Calculated properties

Crystal	Space group	Method	Result
CdBaF4	Cmc21, #36	r²SCAN0	atomic volume 16.9 Å³ per atom
SnZrBa2O6	Fm-3m, #225	DFT-PBE	theoretical density 6.51 g/cm³; E_hull (compound itself excluded from the hull) -27 meV/atom; atomisation energy per atom 5.94 eV atom⁻¹
zinc hexafluorogermanate (ZnGeF6)	P42nm, #102	DFT-HSE06	magnetization M 0.00 Bohr magnetons per atom
NaFeSe2	I-42d	DFT-r2SCAN	calculated lowest direct bandgap 1.40 eV